monoclinic P21/c HfO2 with 6.25% cation-site La doping and 1.56% of O sites vacant for charge compensation, clamped to the polar phase's (001) plane at -2% biaxial strain, in its own lowest orientation, one quasi-random Hf30La2O63 cell; HSE06 on r2SCAN+rVV10 geometries (remark: not checked against measurements); energy relative to the polar Pca21 film -26.2 meV per formula unit
SiH3CH3* → SiH2CH3* + H* step on Si-terminated CoSi2(111) at a CO precoverage of 3.6 nm⁻², 1.12 nm² cell; optB88-vdW//rev-vdW-DF2 (remark: the same calculation in rev-vdW-DF2 missed its lab check on clean surfaces' barriers); activation barrier from the adsorbed reactant 0.69 eV; reverse activation barrier from the separately adsorbed products 1.02 eV; energy of the transition state less that on the clean surface, both relative to the gas 0.08 eV
4H-SiC (P63mc), complex formed by the silicon vacancy and a substitutional vanadium impurity at the silicon site, 4H polytype, charge -1, spin 1, on the hexagonal site of Si and the quasi-cubic site of Si, about Cs symmetry, nucleus: C with 3 Si at 1.84 Å, with the most spin; HSE06; principal ¹³C hyperfine value (smallest in size) 40.2 MHz; principal ¹³C hyperfine value (middle in size) 40.6 MHz; principal ¹³C hyperfine value (largest in size) 119 MHz; core-polarization part of the isotropic ¹³C hyperfine coupling -30.0 MHz
bare GaAs(110), etch step (*AsH)(*F)GaF2 → the surface without it + GaF3(g) (GaF3 leaving; once the site has reacted with 3 HF), 1.35 nm² cell; rev-vdW-DF2//r2SCAN+rVV10 (remark: not checked against measurements); reaction energy (to the separated products) 1.68 eV; desorption energy of the gaseous product 1.66 eV
pristine (0001) facet of β-phase Si3N4, surface N atom (bonded to 2 Si, and to 2 B of the adsorbate; 0.1 Å below the adsorbate-free surface's top heavy atom) beside reacted B2H6 (split into B2H5 (on N and Si) and H (on Si)), coverage 0.67 per nm²; r2SCAN on r2SCAN+rVV10 geometries (remark: the surface is metastable, as it has a lower form; other products may be lower); Bader charge of N (ground state) -2.30 e; Bader charge of N (with the core hole, counting its charge) -1.75 e
(100) slab in vacuum with 2 cation layers cleaved from bulk α-PbO2-type GeO2 (space group Pbcn), indexed on a 4.3 × 5.3 × 4.8 Å cell, bare; one-shot HSE06 on r2SCAN+rVV10 orbitals and geometries (remark: not checked against measurements; the film left that phase as it relaxed, and what it became depends on the search); excess energy per surface area (mean of both faces, relative to the crystal) 1.407 J/m²; energy relative to the bulk rutile (P42/mnm) phase 1230.9 meV per cation
the aqueous cleavage of the Si-N bond of Si(NH2)2(OH)-N(SiH3)2 (a cluster model of silicon nitride) by HF2⁻ with NH4⁺, 3 further explicit waters, etchant at 1 mol/L, its parts already together, an alternative to the lowest path found, associative path; ωB97M-V/SMD//B3LYP-D4 (remark: this method missed its lab check; ωB97M-V's Si-N barriers are far below those from measured etch rates); Gibbs energy barrier at 25 °C (largest rise from the reactants or any minimum reached first) 97.3 kJ/mol
HfZrO4 (Pc), substitutional sulfur impurity at the oxygen site, polar orthorhombic phase, Hf and Zr in alternate (001) planes, charge +3, spin 1/2, on the O site with 2 Hf and 1 Zr at a mean 2.11 Å, about C1 symmetry, nucleus: O with 1 S at 2.06 Å, 2 Hf at 2.21 to 2.35 Å and 2 Zr at 2.30 to 2.37 Å, 2.06 Å from the atom with the most spin; PBEsol on HSE06 geometries (remark: this charge is never the stable one); isotropic ¹⁷O hyperfine coupling a -67.6 MHz; axial ¹⁷O hyperfine coupling b (A∥ = a + 2b) -41.5 MHz; quadrupole coupling eQVzz/h of ¹⁷O -4.74 MHz; net spin on the atom (in its Voronoi cell) 0.259 electrons